Computed values

H-covered Si(001)-2×1, band of the twist of GeH2 bonded to two Si (mixed with the wag of GeH2 bonded to two Si; one mode per cell) at the reacting site before the step H* + H* → H2(g) (with one atom from each of two neighbouring top atoms that aren't dimerised (SiH-H and GeH-H); each site atom also has an outer H), 2.4 nm² cell by rev-vdW-DF2 (remark: not checked against measurements) => out-of-plane IR intensity per cell 0.0 km/mol
clean GaN(10-10), band of the O-H stretch of OH bonded to Ga (one mode per cell) at the reacting site after the step H2O(g) → OH* + H* (at two bonded surface atoms (bare Ga and bare N)), computational cell 1.3 nm² in area by GGA-PBEsol (remark: not checked against measurements; the product may have lower forms; rough, from few k-points) => sum of the two in-plane components of the infrared intensity per cell 160 km/mol
bare β-Si3N4(0001), band of the N-C stretch of CH3 bonded to N (mixed with the rock of CH3 bonded to C; the higher in wavenumber of 2 such; one mode per cell) at the reacting site after the step Hf(NEtMe)4 → Hf(NEtMe)3* + NEtMe*, 1.5 nm² cell by rev-vdW-DF2 (remark: not checked against measurements; the product may have lower forms) => out-of-plane IR intensity per cell 17 km/mol
hydroxyl-covered α-Al2O3(1-102) with terminal OH at 4.1/nm² and bridge-bonded OH at 4.1/nm², band of the bend of OH bonded to Al (5 modes per cell), computational cell 1.2 nm² in area by GGA-PBEsol (remark: not checked against measurements) => out-of-plane IR intensity per cell 77 km/mol
α-cristobalite SiO2(101) with 4.9 single silanols per nm², band of the symmetric Ru-C stretch of CH bonded to two C and Ru (one mode per cell) at the reacting site after the step O-H* + RuCp2 → O-Ru(C5H5)* + CpH, 1.6 nm² cell by r2SCAN+rVV10 (remark: not checked against measurements; the product may have lower forms; less sure, as it couples to atoms that were held) => out-of-plane IR intensity per cell 9.6 km/mol
AlN(10-10) slab with a single H adsorbed on every top-layer N and a single NH2 on every top-layer Al, band of the Al-N stretch of NH2 bonded to Al (mixed with the motion of the slab's own bonds; 2 modes per cell) at the reacting site before the step N-H* + Hf(NEtMe)4 → N-Hf(NEtMe)3* + HNEtMe, computational cell 0.9 nm² in area by rev-vdW-DF2 (remark: not checked against measurements) => out-of-plane IR intensity per cell 1.3 km/mol
H-passivated Si0.5Ge0.5(100)-2×1 surface with one H atom per dimer atom, band of the bend of SiH bonded to three Ge (2 modes per cell) at the reacting site after the step Si-H* + Hf(NMe2)4 → Si-Hf(NMe2)3* + HNMe2, computational cell 1.2 nm² in area by GGA-PBEsol (remark: not checked against measurements; one random arrangement of the alloy; the product may have lower forms; rough, from few k-points) => sum of the two in-plane components of the infrared intensity per cell 940 km/mol
OH/H-terminated Ge(100)-(2×1) (one of each per dimer, all OH on the same side of the dimer row), band of the bend of OH bonded to Ge (4 modes per cell), computational cell 1.3 nm² in area by GGA-PBEsol (remark: not checked against measurements; rough, from few k-points) => sum of the two in-plane components of the infrared intensity per cell 990 km/mol